Computed values

We ran LAK on r²SCAN geometries on heavily doped GaAs (F-43m) with 1.56% substitution of Ga by Zn ([Zn] = 3.4×10²⁰ cm⁻³) (periodically doped with neutral impurities, r2SCAN cell parameters from before doping, excluding SOC) (remark: not checked against measurements) and found that its dopant scattering potential for holes (rms matrix element times cell volume, between states 0.48 Å⁻¹ apart and 0.20 eV from the band edge) is 45 eV Å³.
We ran transition-state theory on r²SCAN+rVV10 on the reaction O-H* + Ta(NMe2)5 → O-Ta(NMe2)4* + HNMe2 (Ta(NMe2)5 = pentakis(dimethylamido)tantalum) at a full inhibitor layer of bis(dimethylamino)dimethylsilane (bound by SiMe2(NMe2)2 + H* → SiC4H12N* + C2H7N; 2.1 per nm²) on OH-terminated amorphous SiO2 (4.1 OH nm⁻²) (surface cell area 1.45 nm², p = 10 Pa) (remark: not checked against measurements; an unconfirmed saddle; one patch of a glass that a learned potential made; the slab has a lower form; with estimated vibrations) and found that its Arrhenius activation energy of the reaction from the adsorbed state (250 °C) is 1.23 eV, its log10 of the prefactor of the reaction from the adsorbed state in s⁻¹ (250 °C) is 9.9, its log10 of the rate constant of the reaction from the adsorbed state in s⁻¹ (250 °C) is -2.0, its log10 of the reverse rate constant in s⁻¹ (250 °C) is 9.3 and its log10 of the reaction probability per collision (250 °C) is -14.8.
When the gas-phase dissociative ionization e⁻ + AlBr3(NHMe2) → AlBr2(NHMe2) + Br⁺ + 2 e⁻ is calculated with ωB97M-V//ωB97X-D3(BJ) (remark: not checked against measurements), the thermochemical threshold energy at 0 K is 16.36 eV.
When a Zn atom (bonded to 4 O; 3.59 Å from the defect) at an O vacancy holding one H (charge -1; as H on metal; the missing O was bonded to 4 In; nearest metals Ga at 1.7 Å, In at 1.7 Å, In at 1.8 Å, In at 3.2 Å and Zn at 3.6 Å) in a-In–Ga–Zn–O with cation ratio In:Ga:Zn = 4:1:1 is calculated with r2SCAN (remark: not checked against measurements; a learned potential made the glass; it may ionize in a larger cell; metals trap two of the electrons, and in HSE06 such forms are almost never as stable as charge +1; without the cell's charged background, about 0.2 eV higher per unit of positive charge; with the core hole its sign may differ), the initial-state Zn 1s binding-energy shift (relative to its element's mean in the defect-free film) is 0.01 eV and the initial-state Zn 1s binding-energy shift (relative to the same atom without the defect) is -0.09 eV.
When O-site F in amorphous In-Zn mixed oxide ([In]:[Zn] = 1:5) (site: O, original neighbors: Zn 2.02 Å, Zn 2.04 Å, Zn 2.05 Å, In 2.30 Å, Fermi level: CBM, reference states: ½F2 and ½O2) is calculated with HSE06 (relaxed in HSE06) (remark: a learned potential made the glass; not checked against measurements; one site in one model; the ion has left its site, so it's more like an interstitial near a neutral vacancy), the formation energy (charge -1) is 0.37 eV.
We ran ωB97M-V//r²SCAN+rVV10 on the reaction Al* + 3 F* + CH4(g) → Al vacancy + AlF2(CH3)(g) + HF(g) at a top Al atom (originally bonded to 5 F) on alpha-AlF3(11-20) (A = 1.39 nm² per surface cell) (remark: r2SCAN+rVV10 missed its lab check on which materials etch) and found that its overall reaction energy per atom removed is 5.75 eV.
We ran r2SCAN on Co at the Σ11 (113)[1-10] symmetric tilt grain boundary of fcc Rh (most stable solute configuration, Γ = 1/0.84 atoms/nm²) and found that its shortest Co-Rh distance from the solute is 2.48 Å, its Bader charge of the Co solute is 0.49 e, its Hirshfeld magnetic moment of the Co solute is 2.14 μB and its Voronoi volume of the Co solute is 13.7 Å³.
We ran PBE0-D3(BJ) on gaseous Zr(NMe2)(OH)3 and found that its Zr-N distance (centre to ligand) is 2.031 Å, its Zr-O distance (centre to ligand) is 1.947 Å, its intrinsic atomic orbital charge on the central Zr is 1.62 e and its Bader charge on the central Zr is 2.61 e.
We ran PBEsol on r²SCAN+rVV10 geometries on a shorted capacitor of polar (Pca21) Hf0.5Zr0.5O2 (001) on W(110) and under Mo(110) (8 cation planes thick, ordered alloy, bcc W and bcc Mo strained to fit the film, abrupt single-domain model, polarization counted from cubic fluorite, polarized toward the top interface) (remark: not checked against measurements) and found that its out-of-plane electric field in the film (negative if it opposes the polarization) is -0.7 MV/cm.
We ran ωB97M-V//ωB97X-D3(BJ) on the reaction W(CF3)Cl5⁺(g) → WCl5⁺(g) + CF3(g) (remark: not checked against measurements) and found that its dissociation energy at 0 K is 0.29 eV.
We ran r²SCAN+rVV10 on initially clean Ge(100)-p(2×2) with buckled dimers after adsorption of 6.3 N atoms per nm² (A = 1.28 nm² per surface cell) (remark: a rebuilt layer, which a real surface needn't reach; this method missed its lab check on level shifts) and found that its shift of the vacuum level from the unmodified surface (against the potential deep in the slab) is -0.10 eV.
When the reaction C2F5I(g) + e⁻ → CF2I(g) + CF3⁻(g) (parent molecule: pentafluoroiodoethane) is calculated with B2GP-PLYP-D3(BJ)//ωB97X-D3(BJ) (remark: not checked against measurements), the thermochemical threshold energy at 0 K is 2.08 eV.
We ran r2SCAN on an O atom (bonded to 2 In, 1 Ga and 1 Zn; 2.83 Å from the defect) at interstitial H (charge +1; as a hydroxyl; nearest metals In at 2.5 Å, Ga at 2.7 Å, In at 2.7 Å, In at 2.9 Å and Ga at 2.9 Å) in a-In–Ga–Zn–O with cation ratio In:Ga:Zn = 2:1:2 (remark: such values missed their lab check; a learned potential made the glass) and found that its quadrupole coupling C_Q of ¹⁷O is -2.41 MHz and its field-gradient asymmetry η is 0.48.
We ran ωB97M-V/SMD//B3LYP-D4 with no outer waters on Cu(C2H8N2)(H2O)3²⁺ (aq) (square pyramidal, doublet, ligand bound by 2 amine N; ligand, in any protonation state: ethylenediamine) and found that its Wiberg bond order from Cu to the ligand's amine N is 0.28, its lowest Wiberg bond order from Cu to water is 0.07 and its highest Wiberg bond order from Cu to water is 0.16.
We ran scalar-relativistic LDA on a two-atom system of uncharged Ar and Ag in free space (lowest-lying state found, measured from the free-atom dissociation limit) (remark: not checked against measurements) and found that its interaction energy (2 Å apart) is 1.540 eV, its interaction energy (2.2 Å apart) is 0.566 eV, its interaction energy (2.4 Å apart) is 0.161 eV, its interaction energy (2.6 Å apart) is -0.005 eV, its interaction energy (2.8 Å apart) is -0.066 eV and its interaction energy (3 Å apart) is -0.082 eV.
We ran r²SCAN+rVV10 on a (001) superlattice of rutile TiO2 and SnO2 (3 and 1 cation planes in turn, stress-free, space group Imma) (remark: not checked against measurements) and found that its mean bond length of Ti is 1.952 Å, its shortest bond of Ti is 1.860 Å, its effective coordination number of Ti is 5.8, its largest displacement of Ti from its ideal site is 0.16 Å, its mean bond length of Sn is 2.051 Å and its shortest bond of Sn is 2.050 Å.